First-principles data

Task: estimate the DFT (r2SCAN) result for PdPt4Fe5 (space group P2/m).
Answer: ΔEf -0.30 eV/atom

Q: What does PET-OMat-S (machine-learned potential) give for CdMgSc4S8 (space group F-43m)?
A: The ΔEf is -1.68 eV/atom.

Q: What does BEEF-vdW give for LuAg4 (space group I4/m) (remark: doubtful: it includes the strain energy of another functional's geometry)?
A: The ΔEf is -0.16 eV/atom.

Task: estimate the DFT (LDA) result for Hf3Pd2Si4 (space group C2/m) (remark: doubtful: it includes the strain energy of another functional's geometry).
Answer: ΔEf -0.81 eV/atom

Q: What does hybrid DFT (HSE06) give for CdSiO3 (space group R-3)?
A: The ΔEf is -2.10 eV/atom.
In the lab, CdSiO3 (monoclinic, P21/c) shows a formation enthalpy of -1189 kJ/mol (298 K).

Q: What does hybrid DFT (HSE06) give for In3Al2YTe6 (space group C2/m) (remark: doubtful: it includes the strain energy of another functional's geometry)?
A: The ΔEf is -0.59 eV/atom.

Task: estimate the DFT (r2SCAN) result for Cu2AgPS4 (space group Pmn21).
Answer: ΔEf -0.35 eV/atom

Task: estimate the r²SCAN+rVV10 result for In2ZrSe3 (space group P21/m).
Answer: ΔEf -0.96 eV/atom

Q: What does DFT-PBEsol give for V2MgSe4 (space group C2/m)?
A: The ΔEf is -0.87 eV/atom.

Q: What does PET-MAD-S 1.6 (machine-learned potential) give for Pb4Se3Te (space group Imm2)?
A: The ΔEf is -0.62 eV/atom.

Q: What does r²SCAN+D3(BJ) give for Hf4Te7S (space group P3m1)?
A: The ΔEf is -1.09 eV/atom.

Q: What does DFT-PBEsol give for Sn8Au2NiCo (space group I4/mmm)?
A: The ΔEf is -0.15 eV/atom.

Task: estimate the PET-OMat-S (machine-learned potential) result for NbTa2HfN4 (space group P3m1).
Answer: ΔEf -1.26 eV/atom

Q: What does DFT-PBEsol give for Y8O5N (space group C222) (remark: doubtful: it relaxed to a cell whose proportions differ from the given one's by over 8%)?
A: The ΔEf is -2.40 eV/atom.

Task: estimate the WC result for MnP-type MoAs (space group Pnma).
Answer: ΔEf -0.28 eV/atom

Task: estimate the SevenNet-l3i5 (machine-learned potential) result for Y6Pd4MgGa (space group I4/mmm).
Answer: ΔEf -0.71 eV/atom